First-principles data

AgIn2GaF6 (P-3m1); DFT (PBEsol); bulk modulus: 7 GPa